We ran ωB97M-V/SMD//B3LYP-D4 on the aqueous cleavage of the Al-Sb bond of AlCl2(H2O)-SbH2 (a cluster model of AlSb) by acid hydrolysis with H3O⁺ (3 further explicit waters, etchant at 1 mol/L, hydrolysis) (remark: this method missed its lab check; the metal has fewer neighbors than in many solids, so may react far more easily than its film; the metal may hold too few waters; ωB97M-V's barriers on metals are below measured ones) and found that its Gibbs energy barrier at 25 °C (largest rise from the reactants or any minimum reached first) is 39.9 kJ/mol and its log10 of the Eyring rate per bond in s⁻¹ (25 °C, 1 mol/L of etchant) is 5.8.
We ran optB88-vdW on rev-vdW-DF2 geometries on an ordered monolayer of the thiol C2H6S (R-SH → RS* + ½ H2, R = ethyl) on Ir(111) (clean surface) (2-molecule cell, 4.49 molecules/nm²) (remark: not checked against measurements; a thicker slab probably binds a little more strongly) and found that its reaction energy per molecule (from the uncoated surface and the gas, negative if favourable) is -1.77 eV.